[hybrid DFT (HSE06)] La2ScZrAs4 (P2/m, No. 10), neutral V_La defect (site 1 of 2), 32-atom supercell, referenced to the pure elements (remark: doubtful: it includes the strain energy of another functional's geometry): defect formation enthalpy ΔH_f = 4.6 eV
[MACE-MPA-0 (machine-learned potential)] LaAg2O4 (I41/a), neutral O interstitial, 28-atom cell, from the pure elements: defect formation enthalpy ΔH_f = 3.1 eV
[MACE-MPA-0 (machine-learned potential)] Pd6Cu2Ge (P-62m), neutral Cu-on-Pd antisite (13-fold site), 27-atom cell, from the pure elements: defect formation enthalpy ΔH_f = 0.1 eV
[revTPSS] Hf3Ru2Ir (P4/mmm, No. 123), neutral Ru_Ir defect, 24-atom supercell, referenced to the pure elements (remark: doubtful: it includes the strain energy of another functional's geometry): defect formation enthalpy ΔH_f = 0.2 eV
[DFT (r2SCAN)] In3GaSb4 (C2), neutral Sb vacancy (site 2 of 2), 24-atom cell, from the pure elements: defect formation enthalpy ΔH_f = 0.6 eV
[rev-vdW-DF2] Mo5RuIrAl (Pmm2, No. 25), neutral Ru_Ir defect, 32-atom supercell, referenced to the pure elements (remark: doubtful: it includes the strain energy of another functional's geometry): defect formation enthalpy ΔH_f = 0.6 eV
[vdW-DF2] Ti2Sn2SSe7 (P3m1), neutral Se interstitial, 36-atom cell, from the pure elements (remark: doubtful: it includes the strain energy of another functional's geometry): defect formation enthalpy ΔH_f = 1.8 eV
[optB88-vdW] SrScSb (P4/nmm), neutral Sr vacancy, 24-atom cell, from the pure elements (remark: doubtful: it includes the strain energy of another functional's geometry): defect formation enthalpy ΔH_f = 1.6 eV
[MS1] TaNb4Ge3 (C2/c, No. 15), neutral Nb_Ta defect, 32-atom supercell, referenced to the pure elements (remark: doubtful: it includes the strain energy of another functional's geometry): defect formation enthalpy ΔH_f = -0.2 eV
[PET-OMat-S (machine-learned potential)] Mo2CoAl9 (P1, No. 1), neutral Al_Mo defect (next to 9 Al and 3 Co), 36-atom supercell, referenced to the pure elements: defect formation enthalpy ΔH_f = -0.1 eV
[PET-OMat-S (machine-learned potential)] Hf5Ti2C7 (C2/m, No. 12), neutral V_C defect (site 4 of 4), 42-atom supercell, referenced to the pure elements: defect formation enthalpy ΔH_f = 0.4 eV
[hybrid DFT (HSE06)] Ag3Al5 (P4mm, No. 99), neutral V_Ag defect (site 3 of 3), Al-rich case, periodic cell with 32 atoms (remark: doubtful: it includes the strain energy of another functional's geometry): defect formation enthalpy ΔH_f = 0.6 eV